crystal  case  functional  remark  result
ring-closed CH2CH2CH2CH2CH2 adsorbed on the silicon-terminated (10-12) face of TaSi2  -  RPBE//rev-vdW-DF2  the same calculation in rev-vdW-DF2 missed its lab check  adsorption energy (negative if bound) 0.22 eV; formation energy (against CH4(g) and H2(g)) 4.33 eV
CH3NH2 adsorbed on the NiSi (010) facet terminated by nickel and silicon (b axis shortest, c axis longest)  -  r²SCAN+rVV10//rev-vdW-DF2  the same calculation in rev-vdW-DF2 missed its lab check  adsorption energy (negative if bound) -1.64 eV; formation energy (against CH4(g), NH3(g) and H2(g)) -0.49 eV
adsorbed Al(CH3CH(CH2)CH3)Cl2 on the Al-terminated (110) facet of Al3Ta  -  optB88-vdW//rev-vdW-DF2  the same calculation in rev-vdW-DF2 missed its lab check  adsorption energy (negative if bound) -2.19 eV; formation energy (against Al(s), CH4(g), HCl(g) and H2(g)) -2.05 eV
SiF4/hydroxylated m-HfO2(-111), OH density 2.3 nm⁻² terminal and 2.3 nm⁻² bridging  intact molecule, surface coverage 0.76 nm^-2  rev-vdW-DF2//r²SCAN+rVV10  not checked against measurements  adsorption energy (negative if bound) -1.75 eV
SiCl2I2/t-MoSi2(112) (Si-terminated)  -  r²SCAN+rVV10//rev-vdW-DF2  the same calculation in rev-vdW-DF2 missed its lab check; an adsorbate has partly split  adsorption energy (negative if bound) -0.75 eV; formation energy (against HCl(g), SiH4(g), HI(g) and H2(g)) -3.74 eV
H2 on a single free h-BN sheet  intact molecule, surface coverage 0.74 nm^-2  RPBE-D3//r²SCAN+rVV10  not checked against measurements  adsorption energy (negative if bound) -0.06 eV
Si(nPr)Cl3 adsorbed on dried amorphous SiO2, with strained, exposed Si and 1.4 free OH per nm²  coverage 0.69 per nm², intact  HSE06-D3//r²SCAN+rVV10  the same calculation in r2SCAN+rVV10 missed its lab check; one small patch, and a learned potential made the glass; the surface is metastable, as it has a lower form; at best metastable, as a reacted form is lower in r2SCAN+rVV10  adsorption energy (negative if bound) -0.94 eV
EtNH2 adsorbed on bare Ge(100), with buckled dimers (p(2×2))  intact molecule, surface coverage 0.78 nm^-2  RPBE-D3//r²SCAN+rVV10  the same calculation in r2SCAN+rVV10 missed its lab check  adsorption energy (negative if bound) -1.17 eV
tBuOH adsorbed on bare cubic TaN(100), distorted  intact molecule, surface coverage 0.65 nm^-2  rev-vdW-DF2  the same calculation in r2SCAN+rVV10 missed its lab check; the thin slab distorts; the surface is metastable, as it has a lower form  adsorption energy (negative if bound) -1.13 eV
Si2H6/Cu(111)  -  RPBE//rev-vdW-DF2  the same calculation in rev-vdW-DF2 missed its lab check; an adsorbate has partly split  adsorption energy (negative if bound) 0.05 eV; formation energy (against SiH4(g) and H2(g)) 0.17 eV
HCOOH adsorbed on Rh(211)  -  optB88-vdW//rev-vdW-DF2  the same calculation in rev-vdW-DF2 missed its lab check  adsorption energy (negative if bound) -1.03 eV; formation energy (against H2O(g), CH4(g) and H2(g)) 0.88 eV
Ru(EtCp)2 adsorbed on Ru(0001) precovered with 1.3 (EtCp) per nm²  1.59 nm² cell  RPBE//rev-vdW-DF2  the same calculation in rev-vdW-DF2 missed its lab check on clean surfaces  adsorption energy (negative if bound) 1.10 eV; change in adsorption energy from the clean surface (positive if weaker) 0.52 eV
HCl on a β-Si3N4(0001) substrate with OH and NH areal densities of 6.0 and 6.0 nm⁻², respectively  intact molecule, surface coverage 0.67 nm^-2  RPA+rSE@PBEsol//r²SCAN+rVV10  not checked against measurements; the surface is metastable, as it has a lower form  adsorption energy (negative if bound) -0.26 eV
adsorption system AlH3(N(CH3)3) on molybdenum (110)  -  rev-vdW-DF2  this method missed its lab check; some starts fell apart, so it may be short-lived  adsorption energy (negative if bound) -3.54 eV; formation energy (against Al(s), CH4(g), NH3(g) and H2(g)) -0.94 eV
surface-bound CO on silicon-terminated CoSi2(111)  -  r²SCAN+rVV10//rev-vdW-DF2  the same calculation in rev-vdW-DF2 missed its lab check  adsorption energy (negative if bound) -1.75 eV; formation energy (against CH4(g), H2O(g) and H2(g)) 1.32 eV
SiMe3(OH) adsorbed on amorphous Al2O3 with 7.2 OH per nm²  intact molecule, surface coverage 0.90 nm^-2  rev-vdW-DF2//r²SCAN+rVV10  not checked against measurements; one small patch, and a learned potential made the glass; the surface is metastable, as it has a lower form  adsorption energy (negative if bound) -1.11 eV
AlEt3 adsorbed on bare Si(100), with buckled dimers (p(2×2))  intact molecule, surface coverage 0.85 nm^-2  ωB97M-V//r²SCAN+rVV10  the same calculation in r2SCAN+rVV10 missed its lab check; counts from the monomer, though the vapour can be largely dimers; at best metastable, as a reacted form is lower in r2SCAN+rVV10  adsorption energy (negative if bound) -1.44 eV
AlI3 adsorbed on Al/Ni-terminated NiAl(110)  -  optB88-vdW//rev-vdW-DF2  the same calculation in rev-vdW-DF2 missed its lab check  adsorption energy (negative if bound) -2.06 eV; formation energy (against Al(s), HI(g) and H2(g)) -5.01 eV
IrF6 adsorbed on Ir(111) precovered with 5.8 NH per nm²  1.03 nm² cell  optB88-vdW//rev-vdW-DF2  the same calculation in rev-vdW-DF2 missed its lab check on clean surfaces; the layer rearranges into a higher form than its reference, and a lower one may exist  adsorption energy (negative if bound) -3.53 eV; change in adsorption energy from the clean surface (positive if weaker) -1.00 eV
HfCl4 adsorbed on fluorinated bixbyite Y2O3(111), with 3.1 bridging F per nm²  coverage 0.52 per nm², intact  HSE06-D3//r²SCAN+rVV10  not checked against measurements; partly dissociated, with a bond stretched by over 18%  adsorption energy (negative if bound) -3.42 eV
AlEt3 adsorbed on AlN(0001), with NH2 on three in four of the top Al atoms and NH3 on the rest  intact molecule, surface coverage 1.00 nm^-2  rev-vdW-DF2//r²SCAN+rVV10  not checked against measurements; the slab has an unscreened polarization field; counts from the monomer, though the vapour can be largely dimers  adsorption energy (negative if bound) -1.04 eV
TiF4/C49-TiSi2(021) (Si-terminated, a < c < b)  -  RPBE//rev-vdW-DF2  the same calculation in rev-vdW-DF2 missed its lab check  adsorption energy (negative if bound) 0.17 eV; formation energy (against Ti(s), HF(g) and H2(g)) -5.52 eV
AlMe2Cl adsorbed on bare anatase TiO2(001)  coverage 0.78 per nm², intact  RPBE-D3//r²SCAN+rVV10  not checked against measurements; the real surface's reconstruction is left out; counts from the monomer, though the vapour can be largely dimers; at best metastable, as a reacted form is lower in r2SCAN+rVV10  adsorption energy (negative if bound) -2.31 eV
SiH4 adsorbed on Si0.5Ge0.5(100) with OH on the Si and H on the Ge of each dimer, on alternate sides of the row  intact molecule, surface coverage 0.82 nm^-2  r²SCAN+rVV10  not checked against measurements; one random arrangement of the alloy  adsorption energy (negative if bound) -0.29 eV
HfCl4 on an otherwise clean W(110) surface  intact molecule, surface coverage 0.88 nm^-2  RPA@PBEsol//r²SCAN+rVV10  not checked against measurements; the RPA's k-mesh may be too coarse  adsorption energy (negative if bound) -2.70 eV
Al(C2H5)Cl2 adsorbed on the Al/Co-terminated CoAl(110) surface  -  RPBE//rev-vdW-DF2  the same calculation in rev-vdW-DF2 missed its lab check; some starts fell apart, so it may be short-lived  adsorption energy (negative if bound) -0.75 eV; formation energy (against Al(s), CH4(g), HCl(g) and H2(g)) -1.25 eV
CHCCHO/Co(0001)  -  optB88-vdW//rev-vdW-DF2  the same calculation in rev-vdW-DF2 missed its lab check  adsorption energy (negative if bound) -3.21 eV; formation energy (against CH4(g), H2O(g) and H2(g)) 3.57 eV
SiI3N(C(CH3)(NCH3))(CH3) adsorbed on the mixed Co/Si-terminated CoSi(100) surface  -  rev-vdW-DF2  this method missed its lab check; a lower, chelated state may have been missed; some starts fell apart, so it may be short-lived  adsorption energy (negative if bound) -2.00 eV; formation energy (against CH4(g), NH3(g), SiH4(g), HI(g) and H2(g)) -0.17 eV
atomic F adsorbed on Al-terminated Al3Ti(110)  -  RPBE//rev-vdW-DF2  the same calculation in rev-vdW-DF2 missed its lab check  adsorption energy (negative if bound) -4.92 eV; formation energy (against HF(g) and H2(g)) -1.24 eV
SiBr4/HfSi(210) (Si termination, lattice parameters b < c < a)  -  RPBE//rev-vdW-DF2  the same calculation in rev-vdW-DF2 missed its lab check  adsorption energy (negative if bound) 0.11 eV; formation energy (against HBr(g), SiH4(g) and H2(g)) -2.52 eV
SiMe3(NMe2) adsorbed on fluorinated β-Ga2O3(010), with 2.9 terminal F and 8.7 bridging F per nm²  intact molecule, surface coverage 0.73 nm^-2  r²SCAN+rVV10  not checked against measurements; the surface is metastable, as it has a lower form  adsorption energy (negative if bound) -1.85 eV
surface-bound SiBr3I on silicon-terminated Mo3Si(110)  -  r²SCAN+rVV10//rev-vdW-DF2  the same calculation in rev-vdW-DF2 missed its lab check  adsorption energy (negative if bound) -0.87 eV; formation energy (against HBr(g), SiH4(g), HI(g) and H2(g)) -3.90 eV